First-principles data

Al<sub>3</sub>N<sub>2</sub>P in Amm2, #38
functional: PBE+D3(BJ)
volume per atom: 17 Å^3/atom

Cu<sub>3</sub>Ba<sub>2</sub>O<sub>4</sub>Cl<sub>2</sub> in I4/mmm, #139, under +1.5% shear between [001] and [100]
functional: LDA
density of states within about 0.4 eV of the Fermi energy: 0.286 states/eV per atom
strain-induced change in total energy: 0.199 meV atom⁻¹
shear stress component: 0.229 GPa

In3GaAlP2As3 in #8
functional: r²SCAN
distance from phosphorus to the closest atom in its first coordination shell: 2.367 Å
first-shell P bond distance (max.): 2.571 Å

GeSb2Se4 in I-4m2
functional: r²SCAN
formation energy per atom: -0.1 eV atom⁻¹

fluorite calcium fluoride, (001) in-plane biaxial strain of -0.5%
functional: GGA-PBEsol
electron effective mass m*: 0.54 m_e

ordered Ta<sub>0.5</sub>Nb<sub>0.5</sub>Co<sub>3</sub> in P4/mmm, #123, [100] axis strained uniaxially by -1%
functional: GGA-PBEsol
unit-cell edge length c: 7.194 Å
mass density: 11.35 g/cm3
avg. NN distance r<sub>NN</sub>: 2.525 Å
distance from tantalum to the closest atom in its first coordination shell: 2.527 Å
first-shell Ta bond distance (max.): 2.545 Å
mean strain normal to the load axis: 0.330 %

Mn<sub>3</sub>ScBa<sub>2</sub>O<sub>8</sub> in P4/mmm, #123
functional: r²SCAN
maximum local spin moment: 3.950 μB

titanium monosilicide (TiSi) in Cmmm, #65, [010] axis strained uniaxially by +2%
functional: GGA-PBE
volume per atom: 15 Å^3/atom

ordered PbS<sub>0.75</sub>Se<sub>0.25</sub> in R-3m, #166, ε = -2.4% along [0001], all other strain components zero
functional: GGA-PBE
avg. NN distance r<sub>NN</sub>: 2.996 Å
distance from sulfur to the closest atom in its first coordination shell: 2.985 Å
first-shell S bond distance (max.): 2.988 Å

ZnCd<sub>2</sub>BeSe<sub>4</sub> in Pm, #6
functional: GGA-PBE
volume per atom: 25 Å^3/atom

SnMg<sub>2</sub>GeO<sub>6</sub> in R3, #146, (11-20) in-plane biaxial strain of -2%
functional: PBE+D3(BJ)
volume per atom: 10 Å^3/atom

PbCdSTe in R3m, #160
functional: HSE
calculated minimum direct energy gap: 1.441 eV

BST50 (BaSrTi<sub>2</sub>O<sub>6</sub>) in Pmm2, #25, [001] axis strained uniaxially by +1.6%
functional: GGA-PBEsol
volume per atom: 12 Å^3/atom

ordered Mg<sub>0.25</sub>Zn<sub>0.75</sub>O in P3m1, #156, (11-20) in-plane biaxial strain of +2.4%
functional: GGA-PBEsol
volume per atom: 12 Å^3/atom

Zn3InAlO6 in R3m
functional: HSE03
calculated band gap: 2.9 eV

L10 NiCu in P4/mmm
functional: LDA
remark: doubtful
density of states within about 0.2 eV of the Fermi energy: 1.086 states/eV per atom

Ga4TeSeS2 in P3m1
functional: PBE+D3(BJ)
unit-cell edge length a: 3.776 Å
unit-cell edge length c: 15.83 Å
mass density: 4.671 g/cm3
avg. NN distance r<sub>NN</sub>: 2.450 Å
distance from tellurium to the closest atom in its first coordination shell: 2.603 Å
first-shell Te bond distance (max.): 2.603 Å

RuBiO<sub>3</sub> in R3c, #161, [0001] axis strained uniaxially by -1.2%
functional: MACE-MPA-0 (machine-learned potential)
strain-induced change in total energy: 0.410 meV atom⁻¹
uniaxial stress σ (positive in tension): -0.834 GPa

Ca<sub>2</sub>H<sub>3</sub>PO<sub>6</sub> in P-62m, #189
functional: GGA-PBEsol
remark: without LO-TO splitting
top zone-centre optical mode: 3729 cm-1

BiNbLi<sub>2</sub>O<sub>6</sub> in R3, #146
functional: GGA-PBE
remark: without LO-TO splitting
top zone-centre optical mode: 701 cm-1

GaInSc<sub>2</sub>N<sub>4</sub> in P2<sub>1</sub>/m, #11, (001) in-plane biaxial strain of -2.4%
functional: PBE0
calculated band gap: 3.2 eV

GeZrSi2O8 in I-4m2
functional: GGA-PBE
mass density: 4.580 g/cm3
avg. NN distance r<sub>NN</sub>: 1.713 Å
unit-cell edge length a: 6.462 Å
unit-cell edge length c: 6.043 Å
Ge-site bond length averaged over the 8 nearest neighbours: 2.139 Å

SnSi<sub>2</sub> in P3m1, #156
functional: BLYP
remark: doubtful: it includes the strain energy of another functional's geometry
formation energy per atom: 0.2 eV atom⁻¹

ZnMnO<sub>2</sub> in P3m1, #156, (0001) in-plane biaxial strain of +3%
functional: GGA-PBEsol
net magnetic moment μ: 1.2 μB/atom